RPBE ΔSCF on r²SCAN+rVV10 geometries gives a C atom (bonded to 2 H, N and C; C-N 1.47 Å, C-C 1.53 Å; one of 3 alike) of intact adsorbed Zr(NEtMe)4 on adsorbate-free Ru(0001) (coverage 0.63 per nm²) (remark: not checked against measurements) a core-level C 1s binding-energy shift (relative to C bonded to 2 H, N and C in gaseous Zr(NEtMe)4, after adding the adsorbate-free surface's work function) of -0.48 eV.
RPBE//r²SCAN+rVV10 predicts that the reaction La(HCOO)* + 2 Cl* → La vacancy + LaCl2(HCOO)(g) at a top La atom (originally bonded to 8 Cl) on (10-10) surface of LaCl3 (1.96 nm² cell) (remark: not checked against measurements) has a desorption energy of the etch product of 2.25 eV.
optB88-vdW//rev-vdW-DF2 gives CCO adsorbed on Al/Cu-terminated η2-CuAl(001) (axes b < c < a) (remark: the same calculation in rev-vdW-DF2 missed its lab check) a formation energy (against CH4(g), H2O(g) and H2(g)) of 2.90 eV.
r²SCAN+rVV10 predicts that the reaction SiH(NMe2)3 → SiH(NMe2)2* + NMe2* (dissociative adsorption) on monoclinic-phase HfO2(-111) with no adsorbates (1.31 nm² cell) (remark: not checked against measurements) has an adsorption energy before reaction (negative if bound) of -1.98 eV, a reaction energy (from the separated reactants to the product) of -2.16 eV and a reaction energy (from the separated reactants to the product, at the best site found) of -2.77 eV.